MgZnO2 in P3m1 was studied in HSE06@PBE, where its calculated energy gap equals 3.58 eV. Experimentally, Mg0.5Zn0.5O (alloy) has a band gap of 4.5 eV (film). Within GGA-PBE, the (11-20) CSi3 surface in P3m1 (slab thickness = 5.1 Å) is found to have a work function of 5.12 eV.